First-principles data

wurtzite GaN, Fe interstitial defect (Feᵢ), charge state +2, 4 unpaired electrons / HSE06 (remark: the force constants are rough) / k_stretch(Fe–N) for the 3 nearest N atoms: 6.9 eV/Å² / k_stretch(Fe–Ga) for the 3 nearest Ga atoms: 6.7 eV/Å² / k_stretch(Fe–Ga) for the 4th–6th nearest Ga: 7.3 eV/Å²